Crystal, Symmetry, Case, Theory, Remark, Energy of formation [eV]
HfTiZnGa, I-4m2, "neutral V_Hf center, 32-atom supercell, elemental reference states", r²SCAN+D3(BJ)+SOC, -, 1.89
Ta4MoSi3C8, P3m1, "neutral V_C center (site 1 of 8), 48-atom supercell, elemental reference states", DFT-r2SCAN, -, 2.20
ScZrS, P4/nmm, "neutral Sc_S center, 24-atom supercell, elemental reference states", PET-OMAD-S (machine-learned potential), -, 5.24
CrFeCo2, P4/mmm, "neutral V_Fe center, 32-atom supercell, elemental reference states", MACE-MPA-0 (machine-learned potential), -, 1.92
Sn5Si2Ge7, R3m, "neutral Ge vacancy (site 4 of 7), 42-atom cell, from the pure elements", DFT-HSE06, doubtful: it includes the strain energy of another functional's geometry, 1.58
InAl5N5As, P3m1, "neutral V_N center (site 2 of 5), 36-atom supercell, elemental reference states", DFT (LDA), doubtful: it includes the strain energy of another functional's geometry, 6.59
SrInP, P3m1, "neutral V_Sr center, 27-atom supercell, elemental reference states", DFT-HSE06, doubtful: it includes the strain energy of another functional's geometry, 3.73
W2V2S7Se, P3m1, "neutral vanadium-on-tungsten antisite defect (site 2 of 2), 36-atom supercell, elemental reference states", DFT-r2SCAN, doubtful: it includes the strain energy of another functional's geometry, -0.23
Zn5Se4Te, Imm2, "neutral Zn_i center, 30-atom supercell, elemental reference states", DFT-HSE06, doubtful: it includes the strain energy of another functional's geometry, 3.01
Au12CuIn3, Amm2, "neutral V_In center (site 2 of 2), 32-atom supercell, elemental reference states", PET-OMAD-S (machine-learned potential), -, 1.16
CaScPt2Ga2, P-3m1, "neutral Pt_Ga center, 36-atom supercell, elemental reference states", DFT-r2SCAN, doubtful, 0.37
Ge2Si, P-3m1, "neutral Li_i center, 24-atom supercell, Ge-rich conditions", DFT-PBEsol, -, 0.12
TaNb3VN5, P3m1, "neutral Vac_Nb center (site 1 of 3), 40-atom supercell, elemental reference states", r²SCAN+D3(BJ), -, 4.17
Hf2TiTe6, R-3, "neutral Hf_Ti center, 36-atom supercell, elemental reference states", PET-OMat-S (machine-learned potential), doubtful: it includes the strain energy of another functional's geometry, -0.38
Ba2Zn3Ga4Sn, P-4m2, "neutral V_Ga center (site 2 of 3), 30-atom supercell, elemental reference states", r²SCAN+SOC, doubtful: it includes the strain energy of another functional's geometry, 0.93
MgAuCu2, P4/mmm, "neutral N interstitial, 32-atom cell, from the pure elements", DFT-r2SCAN, -, 0.58
Sn2SSe, R3m, "neutral S-on-Se antisite, 28-atom cell, from the pure elements", r²SCAN+rVV10, doubtful: it includes the strain energy of another functional's geometry, -0.06
Pb2CdSSe2, I4mm, "neutral V_S center, 30-atom supercell, elemental reference states", PET-OMat-S (machine-learned potential), -, 1.92
Pb2HfTiO6, Cm, "neutral V_Pb center (site 2 of 2), 30-atom supercell, elemental reference states", rSCAN, doubtful: it includes the strain energy of another functional's geometry, 5.19
Hf2Ta2C3, R3m, "neutral Ta_Hf center (3-fold site), 28-atom supercell, elemental reference states", DFT-PBEsol, -, 0.33
Zn2SiGeP4, I-4, "neutral V_Zn center (site 2 of 2), 40-atom supercell, elemental reference states", DFT-HSE06, doubtful: it includes the strain energy of another functional's geometry, 4.03
La2AgAl7, P4mm, "neutral La vacancy (next to 16 Al), 40-atom cell, from the pure elements", vdW-DF-cx, doubtful: it includes the strain energy of another functional's geometry, 3.83
MnIn2HfO6, R3, "neutral Hf-on-Mn antisite, 40-atom cell, from the pure elements", DFT-r2SCAN, doubtful, -2.31
Nb3WSe8, -, "neutral W-on-Nb antisite (site 3 of 3) in a sheet, 36-atom cell, from the pure elements", DFT-r2SCAN, -, 1.17
MgZn5S3Te3, P3m1, "neutral V_Zn center (site 1 of 5), 36-atom supercell, elemental reference states", DFT-PBEsol, -, 2.12
Ca2Pt3PdSi4, C222, "neutral Pd_Ca center, 30-atom supercell, elemental reference states", DFT-HSE06, doubtful: it includes the strain energy of another functional's geometry, 2.34
Ru2GeSi, Fm-3m, "neutral Ge-on-Ru antisite, 32-atom cell, from the pure elements", OFR2, doubtful: it includes the strain energy of another functional's geometry, 4.29
TiTaWMo, F-43m, "neutral Mo_W center, 32-atom supercell, elemental reference states", DFT-HSE06, doubtful: it includes the strain energy of another functional's geometry, -0.28
La2ScZrAs4, P2/m, "neutral La_Sc center, 32-atom supercell, elemental reference states", PET-OMat-S (machine-learned potential), -, 0.05
CaIn2PbBr6, R3, "neutral V_In center (site 2 of 2), 30-atom supercell, elemental reference states", rVV10, doubtful: it includes the strain energy of another functional's geometry, 1.75
Cd6S2Se3Te, P3m1, "neutral V_Cd center (site 6 of 6), 48-atom supercell, elemental reference states", r²SCAN+D3(BJ), doubtful, 3.39
La2YO3, P-3m1, "neutral V_Y center, 24-atom supercell, elemental reference states", DFT-PBEsol, -, 2.10